Within HSE, tetragonal CdRb2GeTe4 (space group I-42m) is found to have a formation energy of -0.70 eV/atom.
Within HSE06+D3(BJ), ZrTa2VS8 (space group P2/m) (remark: doubtful: it includes the strain energy of another functional's geometry) is found to have a formation energy of -1.38 eV/atom.
Within DFT-LDA, Ag2Al2GeO6 (space group C2/m) (remark: doubtful: it includes the strain energy of another functional's geometry) is found to have a formation energy of -2.11 eV/atom.
Within mBEEF, AsSeO (space group I4/mmm) is found to have a formation energy of -0.31 eV/atom.
orthorhombic ZrHf2GeS8 (space group Cmmm) was studied in r²SCAN, where its formation energy equals -1.26 eV/atom.
Within optB88-vdW, Ni2SnBi (space group P3m1) (remark: doubtful: it includes the strain energy of another functional's geometry) is found to have a formation energy of 0.02 eV/atom.
tetragonal In2Cu2NiAuTi2 (space group P-4m2) was studied in SevenNet-l3i5 (machine-learned potential), where its formation energy equals -0.26 eV/atom.
orthorhombic HgAg2GeS2Te2 (space group Ama2) was studied in GGA-PBEsol, where its formation energy equals -0.11 eV/atom.
Within r²SCAN+SOC, tetragonal ZrMo4N4 (space group I4/m) is found to have a formation energy of -0.58 eV/atom.
Within GGA-PBEsol, CsRbPtCl4Br2 (space group I-4m2) is found to have a formation energy of -1.29 eV/atom.
orthorhombic PtSr2CdO5 (space group Immm) was studied in HSE (remark: doubtful: it includes the strain energy of another functional's geometry), where its formation energy equals -1.52 eV/atom.
Within PET-OMat-S (machine-learned potential), orthorhombic Ga4Ni3CoIr4Fe2Hf2 (space group Fmm2) is found to have a formation energy of -0.46 eV/atom.
tetragonal Al2Co (space group I4/mmm) was studied in RPA@r²SCAN, where its formation energy equals -0.36 eV/atom.
Within r²SCAN, Y2Ru6Al3B (space group P-6m2) is found to have a formation energy of -0.35 eV/atom.
Within MS-B86bl, tetragonal ZnFe2Si (space group P4/mmm) is found to have a formation energy of -0.10 eV/atom.
Ca2Fe2Pb2C (space group C2/m) was studied in GGA-PBEsol, where its formation energy equals -0.08 eV/atom.